First-principles data

CoAl [Pm-3m, No. 221], uniaxial deformation normal to the (110) planes, Poisson effect suppressed by RPBE (remark: not checked against measurements; in r2SCAN an instability sets in before the peak) → theoretical strength σ_th without Poisson contraction (uniaxial strain, first Cauchy stress peak) 32.1 GPa, engineering tensile strain at peak stress 24 %